First-principles data

Within DFT-PBEsol, the band of the Si-H stretch of SiH bonded to three Si (4 modes per cell) at the reacting site before the step Si-H* + SiCl4 → Si-SiCl3* + HCl on H-terminated Si(100)-(2×1) (one H per dimer atom) (simulation cell of 1.2 nm²) (remark: not checked against measurements) is found to have a per-cell infrared absorption intensity for light polarized normal to the surface of 55 km/mol. The band of the O-H stretch of OH bonded to Si (2 modes per cell) at the reacting site before the step O-H* + SiMe2(NMe2)2 → O-SiMe(NMe2)2* + CH4 on OH-terminated α-cristobalite SiO$_2$(101) with 4.9 single Si-OH groups per nm² (simulation cell of 1.6 nm²) was studied in r2SCAN+rVV10 (remark: not checked against measurements), where its per-cell infrared absorption intensity for light polarized normal to the surface equals 8.3 km/mol. The band of the N-H stretch of weakly hydrogen-bonded NH bonded to two Si (2 modes per cell) at the reacting site before the step N-H* + MoF6 → N-MoF5* + HF on β-Si$_3$N$_4$(0001) with 6.0 NH$_2$/nm² and 6.0 NH/nm² (simulation cell of 1.5 nm²) was studied in r2SCAN+rVV10 (remark: not checked against measurements), where its per-cell infrared absorption intensity for light polarized normal to the surface equals 22 km/mol.